Within DFT-PBE, W2MoO9 (Cmmm) (-2% uniaxial strain along [100]) is found to have a uniaxial normal stress (compression negative) of -7.181 GPa.

Within MACE-MPA-0 (machine-learned potential), Ca2AlTaO6 (P4/mmm) is found to have a bulk modulus of 180 GPa.